Calculated properties

r²SCAN+rVV10 gives HfCs2Br4Cl2 (No. 12) a quadrupole coupling size (Hf) of 898 MHz, a highest NQR line (Hf) of 192 MHz, a field gradient Vzz (Br) of 15.4 ×10²¹ V/m², a field gradient's asymmetry (Br) of 0.23, a quadrupole coupling size (Br) of 115 MHz and a highest NQR line (Br) of 58.1 MHz.

r2SCAN meta-GGA predicts that α-NaAlO2 (R-3m) has a quadrupole coupling size (Al) of 2.86 MHz, a highest NQR line (Al) of 0.858 MHz, a field gradient Vzz (O) of -1.49 ×10²¹ V/m², a field gradient's asymmetry (O) of 0.00, a quadrupole coupling size (O) of 0.920 MHz and a highest NQR line (O) of 0.276 MHz.

r2SCAN meta-GGA predicts that EuAs2O6 (No. 162) has a quadrupole coupling size (As) of 7.91 MHz, a highest NQR line (As) of 3.96 MHz, a field gradient Vzz (O) of -10.9 ×10²¹ V/m², a field gradient's asymmetry (O) of 0.96, a quadrupole coupling size (O) of 6.72 MHz and a highest NQR line (O) of 1.79 MHz.

r2SCAN meta-GGA predicts that Al2GaAu6 (No. 15) has a quadrupole coupling size (Al) of 7.16 MHz and a highest NQR line (Al) of 2.03 MHz.

r2SCAN meta-GGA gives BaCuZnGa2 (I-4m2) a quadrupole coupling size (Cu) of 8.20 MHz, a highest NQR line (Cu) of 4.10 MHz, a field gradient Vzz (Ga) of 3.51 ×10²¹ V/m², a field gradient's asymmetry (Ga) of 0.71, a quadrupole coupling size (Ga) of 14.5 MHz and a highest NQR line (Ga) of 7.83 MHz.

r²SCAN+rVV10 gives SrBrCl (P21/m) a quadrupole coupling size (Br) of 13.9 MHz, a highest NQR line (Br) of 7.05 MHz, a field gradient Vzz (Cl) of -1.64 ×10²¹ V/m², a field gradient's asymmetry (Cl) of 0.38, a quadrupole coupling size (Cl) of 3.25 MHz and a highest NQR line (Cl) of 1.66 MHz.

r2SCAN meta-GGA predicts that Ga2Mg6Ba (No. 123) has a quadrupole coupling size (Ga) of 17.3 MHz and a highest NQR line (Ga) of 8.66 MHz.

r2SCAN meta-GGA gives InZn2Ni8 (No. 12) a quadrupole coupling size (In) of 31.2 MHz and a highest NQR line (In) of 5.08 MHz.

r2SCAN meta-GGA predicts that Ni6Ca3Si2 (No. 229) has a quadrupole coupling size (Ni) of 12.0 MHz, a highest NQR line (Ni) of 6.14 MHz, a field gradient Vzz (Si) of 3.21 ×10²¹ V/m² and a field gradient's asymmetry (Si) of 0.00.

r2SCAN meta-GGA gives Sn2Al2Sr (No. 139) a quadrupole coupling size (Al) of 0.263 MHz, a highest NQR line (Al) of 0.079 MHz, a field gradient Vzz (Sn) of 6.13 ×10²¹ V/m² and a field gradient's asymmetry (Sn) of 0.00.

r²SCAN+U gives MoHf2O6 (No. 2) a quadrupole coupling size (Mo) of 4.29 MHz and a highest NQR line (Mo) of 1.15 MHz.

r2SCAN meta-GGA predicts that GaZnZr4 (No. 97) has a quadrupole coupling size (Zn) of 12.3 MHz, a highest NQR line (Zn) of 3.70 MHz, a field gradient Vzz (Ga) of 7.22 ×10²¹ V/m², a field gradient's asymmetry (Ga) of 0.00, a quadrupole coupling size (Ga) of 29.9 MHz and a highest NQR line (Ga) of 14.9 MHz.

r²SCAN+rVV10 gives Ba2BiCl (R-3m) a quadrupole coupling size (Bi) of 180 MHz, a highest NQR line (Bi) of 30.0 MHz, a field gradient Vzz (Cl) of -3.13 ×10²¹ V/m², a field gradient's asymmetry (Cl) of 0.00, a quadrupole coupling size (Cl) of 6.18 MHz and a highest NQR line (Cl) of 3.09 MHz.

r²SCAN+rVV10 predicts that C16H12CoN2O6 (No. 14) has a quadrupole coupling size (Co) of 106 MHz and a highest NQR line (Co) of 21.5 MHz.

r²SCAN+rVV10 gives SbN2Te2 (No. 12) a quadrupole coupling size (N) of 5.67 MHz, a highest NQR line (N) of 4.26 MHz, a field gradient Vzz (Te) of 0.69 ×10²¹ V/m² and a field gradient's asymmetry (Te) of 0.44.

r2SCAN meta-GGA gives Ti10BBi6 (P-31m) a quadrupole coupling size (Bi) of 332 MHz and a highest NQR line (Bi) of 52.2 MHz.